Calculations on a (110) slab of zinc beryllium selenide (ZnBeSe2) (space group I-42d) with r2SCAN yield a surface energy of 0.48 J m-2.

With r2SCAN+rVV10, we obtain for the (001) surface of Ag2HgSnTe4 (space group I-42m) a surface energy of 0.31 J m-2.

Calculations on a (11-23) slab of lanthanum erbium oxide (La3ErO6) (space group R-3) with r2SCAN yield a surface energy of 1.05 J m-2.

Calculations on a (211) slab of Sc-Ru-Ga compound ScRu2Ga (space group P4/mmm) with r2SCAN yield a surface energy of 2.02 J m-2.